Task: estimate the HSE06 result for a (001)-oriented slab of Ag8Y3 (thickness ≈ 11 Å, indexed as {210} in the underlying cubic cell, Au substituted for the outermost Ag).
Answer: electronic density of states near the Fermi level (within about 0.2 eV) 0.454 states/eV per atom

Q: What does HSE06 give for the (001) surface of VMo in P4/nmm (12.2 Å film) (remark: doubtful: it includes the strain energy of another functional's geometry)?
A: The specific surface energy is 3.71 J/m2.

Q: What does PBEsol give for trigonal Cu2Ir in #164?
A: The E_form is 0.07 eV per atom.

Q: What does r2SCAN+SOC give for monoclinic VCsCl6 in #12 (remark: doubtful: it includes the strain energy of another functional's geometry)?
A: The E_form is -1.49 eV per atom.